Simulation summary

formula  method  remark  ΦBn [eV]  ΦBp [eV]
Mo3Ge on diamond(001)  r²SCAN with HSE06 band edges  this method failed its lab check  4.18  1.12